Computed values

With GGA-PBEsol, we obtain for polar orthorhombic (Pca21) Hf0.5Zr0.5O2 with C on 3.12% of the cation sites (stress-free, one quasi-random Zr16Hf15CO64 cell, uniform polarization reversal with oxygen crossing the cation planes, through Pbcm) (remark: the same calculation in r2SCAN+rVV10 missed its lab check; real films switch at far lower fields) an intrinsic coercive field from the path's steepest slope (forward) of 21.6 MV/cm and an intrinsic coercive field from the path's steepest slope (backward) of 33.2 MV/cm.

With GGA-PBEsol, we obtain for the band of the antisymmetric C-H stretch of CH3 bonded to Si (6 modes per cell) at the reacting site after the step O-H* + SiMe3Cl → O-SiMe3* + HCl on hydroxylated monoclinic HfO2(-111), with 2.3 terminal OH and 2.3 bridging OH per nm² (1.3 nm² cell) (remark: the product may have lower forms) a mean length of the stretching bonds of 1.105 Å.

With r2SCAN-D4/SMD//B3LYP-D4, we obtain for In(OH)F(H₂O)–NHIn(OH)₂(H₂O) + H₃O⁺(aq) (In–N acid hydrolysis, InN cluster model) (3 more waters included explicitly, 1 mol dm⁻³ etchant, proceeds by hydrolysis) (remark: this method missed its lab check; includes the metal's uptake of water; the metal may hold too few waters; forms with a further bridge, which can be much lower, were left out) a Gibbs energy of the reactant complex relative to the separated reactants (25 °C) of -74.1 kJ/mol, a Gibbs energy of the transition state relative to the separated reactants (In-N breaks and 2 H transfers, 25 °C) of -3.3 kJ/mol and a Gibbs energy of the product complex relative to the separated reactants (25 °C) of -66.6 kJ/mol.

With r2SCAN+rVV10, we obtain for a 3-layer stack of WS2 in AbA BcB AbA stacking (sites lettered from the bottom, anions in capitals, in an applied vertical field D/ε0, positive upward, atoms held fixed, steps are vacuum above minus below, without the applied field's own drop) (remark: not checked against measurements) an electrostatic potential step at -2 V/nm of -3059.1 mV, an electrostatic potential step at -1 V/nm of -1529.4 mV, an electrostatic potential step at -0.4 V/nm of -611.8 mV, an electrostatic potential step at 0 V/nm of 0.0 mV, an electrostatic potential step at 0.4 V/nm of 611.8 mV and an electrostatic potential step at 1 V/nm of 1529.4 mV.

With r2SCAN+rVV10//rev-vdW-DF2, we obtain for the reaction MoCp(CO)2* → Mo(CO)2* + (Cp)* on Mo(321) (remark: this method puts whole depositions too far uphill) a reaction energy (each species adsorbed separately) of -0.61 eV.

With r2SCAN + a Boltzmann size-effect model, we obtain for L10 PdCd ((110)-oriented single crystal, current in the (110) plane at 90° to [001], completely diffuse boundary scattering at the surfaces) (remark: not checked against measurements; its bulk resistivity comes from a calculation that missed its lab check) a thin-film resistivity at 295 K (5 nm thick) of 8.40 μΩ cm, a thin-film resistivity at 295 K (10 nm thick) of 6.52 μΩ cm and a thin-film resistivity at 295 K (20 nm thick) of 5.42 μΩ cm.

Calculations on an N atom (in C2H7InNO; bonded to 2 C and In, and to Ga of the surface) of the adsorbed product of the step O-In(NMe2)2* + H2O → O-In(NMe2)(OH)* + HNMe2 (earlier: In(NMe2)3 monomer binds at O-H and loses NMe2 as HNMe2) on amorphous InGaZnO4 with 6.9 OH per nm² (coverage 0.86 per nm²) with r2SCAN ΔSCF on r2SCAN+rVV10 geometries (remark: its lab check passed, but had no case like this; one small patch, and a learned potential made the glass; the surface is metastable, as it has a lower form; the product may have lower forms) yield a core-level N 1s binding energy (from the vacuum level of the adsorbate-free surface, calibrated to one measured line) of 403.77 eV.

Calculations on Ca/Si co-substituted wurtzite GaN with cation-site fractions of 8.33% Ca and 8.33% Si (unstressed, disorder represented by a single Ga₄₀Ca₄Si₄N₄₈ quasirandom cell) with r2SCAN+rVV10 (remark: not checked against measurements) yield a longitudinal sound speed along c at open circuit of 7.91 km/s.

With r2SCAN meta-GGA, we obtain for near-interfacial V_O defect with one S atom added, a-SiO₂ on a-InGaZnO₄, model #2 (depth in a-InGaZnO₄ = 1.3 Å, relative to interface 2) (remark: one site in one model; shallow levels aren't counted; includes a wider rearrangement of the stack; its depth differs with its charge) a stable charge with the Fermi level at the VBM of amorphous InGaZnO4 of 4 e and a stable charge with the Fermi level at the CBM of amorphous InGaZnO4 of 0.00 e.

Calculations on the reaction [C5H7O2]* + Hf(MeCp)2Me(OMe) → Me* + [C5H7O2]Hf(MeCp)2(OMe) (Hf(MeCp)2Me(OMe) = methoxo(methyl)bis(methylcyclopentadienyl)hafnium) at a full inhibitor layer of acetylacetone (enol) (bound by Hacac + NH2* → C5H7O2* + NH3; 3.4 per nm²), less one molecule per cell, on amorphous Si3N4 with 4.3 NH2 and 4.3 NH per nm² (1.16 nm² cell) with rev-vdW-DF2//r2SCAN+rVV10 (remark: not checked against measurements; a higher saddle may lie on the way; an unconfirmed saddle; its edge-sharing tetrahedra may be unusually reactive; one patch of a glass that a learned potential made; the slab has a lower form) yield a transition-state energy (relative to the separated reactants) of 2.62 eV and an activation barrier (from the adsorbed state) of 3.42 eV.

Calculations on H atom transfer from adsorbed C₂H₅ to the Si-terminated TaSi₂(101̄2) surface, leaving CH₃CH* with rev-vdW-DF2 (remark: this method missed its lab check) yield an activation barrier from the adsorbed reactant of 0.75 eV.

With r2SCAN meta-GGA, we obtain for an O atom (bonded to 2 In and 1 Ga; 3.97 Å from the defect) at interstitial H (charge -1; as a hydroxyl; nearest metals In at 2.6 Å, In at 2.6 Å, In at 2.6 Å, In at 2.7 Å and In at 3.4 Å) in a-InGaZnO (In:Ga:Zn = 10:1:1) (remark: not checked against measurements; a learned potential made the glass; it may ionize in a larger cell; metals trap two of the electrons, and in HSE06 such forms are almost never as stable as charge +1; without the cell's charged background, about 0.2 eV higher per unit of positive charge; with the core hole its sign may differ) an initial-state O 1s binding-energy shift (relative to its element's mean in the defect-free film) of -0.03 eV and an initial-state O 1s binding-energy shift (relative to the same atom without the defect) of -0.01 eV.